DFT (r2SCAN) gives PdAu in Pm-3m (in the PdCu lattice) a bulk modulus of 461 GPa.

SevenNet-l3i5 (machine-learned potential) gives ScYN2 in P4/mmm a bulk modulus of 176 GPa.

r2SCAN+rVV10 predicts that Ga2CCl2 in P-3m1 has a bulk modulus of 55 GPa.

DFT-LDA predicts that cubic perovskite YAlO3 has a bulk modulus of 228 GPa. Experiment gives YAlO3 (Pnma) a bulk modulus of 200.4 GPa.

PET-OMat-S (machine-learned potential) predicts that SiGe in P-6m2 has a bulk modulus of 73 GPa.

MACE-MPA-0 (machine-learned potential) predicts that Y2NiO4 in I4/mmm has a bulk modulus of 137 GPa.

EAM (force field) gives Al in Fm-3m a bulk modulus of 75 GPa. As measured, Al (Fm-3m) has a bulk modulus of 76 GPa (fcc).

DFT (r2SCAN) predicts that CuAu-ordered InGaSb2 in P-4m2 has a bulk modulus of 44 GPa.